Computed values

(100) HfF4, ligand transfer F* + AlCl(CH3)2 → CH3* + AlFCl(CH3), which hands CH3 to a top Hf atom (originally bonded to 6 F; already with 2 CH3 in place of as many F), 1.52 nm² cell | r2SCAN+rVV10 | C-Hf separation at the saddle point (bond formed in the reaction): 2.28 Å | Al-F separation at the saddle point (bond formed in the reaction): 1.96 Å | Al-C separation at the saddle point (bond broken in the reaction): 2.39 Å | F-Hf distance at the transition state, a bond that the reaction breaks, shorter of two: 2.02 Å | F-Hf distance at the transition state, a bond that the reaction breaks, longer of two: 3.22 Å | lower bound on ν‡, the imaginary frequency at the saddle point: 96 1/cm